DFT results

the gas-phase ion-pair formation e⁻ + Mo(CO)5(PF3) → Mo(CO)4(PF3)⁻ + CO⁺ + e⁻ by B2GP-PLYP-D3(BJ)//ωB97X-D3(BJ) (remark: not checked against measurements) => thermodynamic threshold (T = 0 K) 13.67 eV
C15 YRh2, r2SCAN structure by LAK + Boltzmann transport with a constant mean free path (remark: the same calculation in r2SCAN missed its lab check) => weak-field ordinary Hall coefficient at 295 K 2.30 ×10⁻¹⁰ m³/C